DFT results

r²SCAN gives an In atom (bonded to 6 O; 3.91 Å from the defect) at an O vacancy holding one H (charge -1; as H on metal; the missing O was bonded to 2 In, 1 Ga and 1 Zn; nearest metals Ga at 1.8 Å, Zn at 1.9 Å, In at 2.3 Å, In at 3.5 Å and In at 3.6 Å) in a-InGaZnO4 (cooling rate 270 K/ps) (remark: not checked against measurements; a learned potential made the glass; metals trap two of the electrons, and in HSE06 such forms are almost never as stable as charge +1; includes a lasting rearrangement of the glass; without the cell's charged background, about 0.2 eV higher per unit of positive charge; with the core hole its sign may differ) an In 1s binding energy shift without final-state effects, relative to the In average in the defect-free film of 0.10 eV and an initial-state In 1s core-level shift (CLS) from the same atom's binding energy in the pristine structure of 0.04 eV.